First-principles data

At the DFT-r2SCAN level, ordered Sr$_{0.5}$Ca$_{1.5}$Ga (Pmc2$_1$) shows a Drude plasma energy ħΩ_p of 1.67 eV, a Fermi-surface rms average of v$_F$ of 2.11 ×10⁵ m/s, a resistivity–mean free path product (ρλ) of 41.6 ×10⁻¹⁶ Ω m², a plasma frequency along the direction where it is lowest of 1.12 eV, a largest principal plasma frequency of 2.03 eV and a product of resistivity and electron mean free path along the most favourable axis of 28.6 ×10⁻¹⁶ Ω m².
At the DFT-r2SCAN level, Hf$_2$CrIn (P4/mmm) shows a number of electrons in occupied 5d states per Hf atom of 3.0, a Hf 5d-band center vs. E$_F$ (occupied states) of -1.98 eV, a number of electrons in occupied 3d states per Cr atom of 5.2, a Cr 3d-band center vs. E$_F$ (occupied states) of -1.30 eV, a number of electrons in occupied 5s states per In atom of 1.0 and an In 5s-band center vs. E$_F$ (occupied states) of -6.40 eV.